Computed values

Calculations on Br substituting for S (next to 4 Sn and 2 Sr) in SrSnS2 (No. 26) (1 in 16) with DFT-r2SCAN (remark: doubtful: it includes the strain energy of another functional's geometry) yield a substitutional energy of 0.53 eV.

Calculations on Au substituting for Pt (next to 3 Ge, 5 Pt and 2 Si) in Pt6Ge3Si (No. 12) (1 in 18) with OFR2 (remark: doubtful: it includes the strain energy of another functional's geometry) yield a substitutional energy of 0.93 eV.

With DFT-HSE06, we obtain for As substituting for Sn in LaIrSn (No. 157) (1 in 9) a substitutional energy of -0.23 eV.

With DFT-r2SCAN, we obtain for Ni substituting for Ir in TiIrCuAl (F-43m) (1 in 8) a substitutional energy of 0.95 eV.

Calculations on La substituting for Sr (10-fold site) in Sr3SiO5 (No. 140) (1 in 12) with MACE-MPA-0 (machine-learned potential) yield a substitutional energy of -0.06 eV.

Calculations on Pb substituting for Sn (3-fold site) in Y3Co2Sn3 (No. 2) (1 in 12) with MACE-MPA-0 (machine-learned potential) yield a substitutional energy of 0.77 eV.

With DFT-PBEsol, we obtain for Ti substituting for Ca in Ca2PtNi3 (R-3m) (1 in 8) a substitutional energy of 0.43 eV.

With DFT-HSE06, we obtain for Si substituting for Al (next to 5 Al) in BaRhAl6 (P4/mmm) (1 in 24) a substitutional energy of -0.54 eV.